Computed values

Formula	Symmetry	experimental value	Functional	Formation energy [eV per atom]
O4Rh2Sr	Pnma	-	r2SCAN	-1.60
OPt2S	P-4m2	-	HSEsol	-0.56
Al3Se12Y5	Ia-3d	-	r²SCAN+rVV10	-1.69
AlTe	C2/m	-	r²SCAN+rVV10	-0.43
Heusler AlAu2Sc	-	-	revTPSS	-0.69
Al16Mg8O31	R3m	-	r2SCAN	-3.15
AlSbTeZn	Cc	-	r²SCAN+rVV10	-0.35
AlBa3FHNO3	Cmce	-	r²SCAN+rVV10	-2.70
Ag15AuHg3In5	C2/m	-	r2SCAN	-0.03
Ge2Na2Se5	Cmcm	-	r²SCAN+rVV10	-0.69
fresnoite-type K2O8V3	-	-	r²SCAN+U	-2.44
AsSe2TlZr2	P-6m2	-	r²SCAN+rVV10	-1.24
LiNi2Si	Fm-3m	-	r2SCAN	-0.48
Li4O22Ta7Te	R-3	-	r²SCANh	-2.77
VFeB6	Pmn21	-	r2SCAN	-0.33
Li3Pd	Fm-3m	-	r2SCAN	-0.26
AgAl2CuS4	I-4	-	r2SCAN	-0.93
Ag7Ca4Co15Mn6O42	P3	-	r²SCAN+U+rVV10	-1.43
Al8Mn5	I-43m	Al8Mn5 (R3m): formation enthalpy = -40.8 kcal/mol (298 K)	r2SCAN	-0.28
Ag3Te3Y	R-3	-	r²SCAN+rVV10	-0.64
Al7C7NaY2	P63/mmc	-	r2SCAN	-0.35
Be15Hf16HgNiRb2Te16	P1	-	r²SCAN+rVV10	-0.66
NTaV	P4/nmm	-	r2SCAN	-1.00
CNTi3	P3112	-	r2SCAN	-1.28